* ScN, (001)-oriented film, about 9 Å thick, with In for the outermost Sc: HSEsol conduction band minimum below the vacuum level 3.31 eV
* Ga2AlP3 (space group P3m1, #156), (11-20) face, 7.7 Å film: WC conduction band minimum below the vacuum level 4.17 eV
* Sn2SO, isolated sheet: r²SCAN+rVV10 (remark: doubtful) conduction band minimum below the vacuum level 3.59 eV
* CrPS4 (space group C2/m, #12), isolated sheet, 2 layers: LDA conduction band minimum below the vacuum level 5.10 eV